Computed values

According to DFT (r2SCAN), VGaSi₂ (C2, #5) (remark: the magnetic order is undecided) has a total magnetic moment per atom of 0.04 μB/atom.

According to DFT (r2SCAN), VCr₃Mn (Cmmm, #65) has a total magnetic moment per atom of 0.02 μB/atom.

At the DFT (r2SCAN) level, Mo₂Mn₄Ga₃C₃ (Cmcm, #63) shows a total magnetic moment per atom of 0.95 μB/atom.

At the r2SCAN+rVV10 level, CsCl-type RhGa shows a total magnetic moment per atom of 0.00 μB/atom.

At the DFT (r2SCAN) level, EuPtTiTe₅ (C2/m, #12) (remark: the magnetic order is undecided) shows a total magnetic moment per atom of 0.85 μB/atom.

According to DFT (r2SCAN), BaMo₂O₆ (Cmcm, #63) has a total magnetic moment per atom of 0.00 μB/atom.

According to vdW-DF3-opt2, BiSb₂Te₄ (R3̄m, #166) has a total magnetic moment per atom of 0.00 μB/atom.

According to DFT (r2SCAN), Gd₄O₅ (Pbca, #61) has a total magnetic moment per atom of 0.00 μB/atom.

According to r2SCAN+rVV10, LaAgMgSe3 (P63/mmc) has a total magnetic moment per atom of 0.00 μB/atom.

According to DFT (r2SCAN), Sr₂CaSi₂O₇ (P4̄2₁m, #113) has a total magnetic moment per atom of 0.00 μB/atom.

At the DFT (r2SCAN) level, AlSnF7 (Imma) shows a total magnetic moment per atom of 0.00 μB/atom.

According to r2SCAN+U, Co₄B₆O₁₃ (I4̄3m, #217) has a total magnetic moment per atom of 0.00 μB/atom.